- GaAlPSb (Pm), Se substituting for Sb (site 2 of 2), 1 in 8: r²SCAN+rVV10 substitution energy -0.08 eV
- half-Heusler TiPtGe (F-43m), Y substituting for Pt, 1 in 8: TM (remark: doubtful: it includes the strain energy of another functional's geometry) substitution energy 5.90 eV